* IrLaGe$_2$Si (space group I4mm): r²SCAN computed electronic band gap 0.00 eV
* Sn$_2$Pd$_6$Sc (space group P$\bar{6}$2m): HSE computed electronic band gap 0.00 eV
* Ga$_3$AlLa$_4$ (space group C2/m): r²SCAN computed electronic band gap 0.00 eV
* Bi$_5$SbSe$_3$Te$_6$ (space group Cm), 2D form, 1 layer: HSE12 computed electronic band gap 1.38 eV
* NiSrS$_3$ (space group P6$_3$/mmc): GGA-PBEsol computed electronic band gap 0.00 eV
* SnN$_2$ (space group Pa$\bar{3}$): HSE12s computed electronic band gap 2.59 eV
* GaIr$_2$YSi(1 0 0) surface (space group P4/nmm), 8.1 Å film: HSE12s computed electronic band gap 0.00 eV
* Ag$_2$La$_4$O(1 0 0) surface (space group I4/mmm), 12.4 Å film: HSE computed electronic band gap 0.00 eV